## β-ZrF4 (-111) surface, reaction Zr* + F* + Hacac(g) → Zr(acac)* + HF(g) at a top Zr atom (originally bonded to 6 F), 1.80 nm² supercell
HSE06-D3(BJ)//r2SCAN+rVV10 results
remark: not checked against measurements
reaction energy of the ligand's uptake: -0.42 eV

## CuCl2(001) surface, reaction Cu* + N2H4(g) → Cu(N2H4)* at a top Cu atom (originally bonded to 4 Cl), 1.67 nm² supercell
r2SCAN+rVV10 results
remark: not checked against measurements; a lower magnetic state may exist; a state may be metastable
reaction energy of the ligand's uptake: -0.50 eV

## adsorbate-free In2O3(111) (bixbyite), reaction In(HCOO)* + HCOOH(g) → In(HCOO)2* + H* (on O) at a top In atom (originally bonded to 5 O), 1.78 nm² supercell
r2SCAN+rVV10 results
remark: not checked against measurements; a state may be metastable
reaction energy of the ligand's uptake: -1.49 eV

## β-Ga2O3 (010), clean surface, reaction GaCl3* + TMEDA(g) → GaCl3(TMEDA)* (TMEDA = tetramethylethylenediamine) at a top Ga atom (originally bonded to 3 O), 1.37 nm² supercell
RPBE//r2SCAN+rVV10 results
remark: not checked against measurements; a state may be metastable; the surface is metastable, as it has a lower form
reaction energy of the ligand's uptake: 0.78 eV